First-principles data

r2SCAN+rVV10 run on LiTlCa2Cl6 (lithium thallium calcium chloride) (#146) finished: enthalpy of formation = -2.31 eV atom⁻¹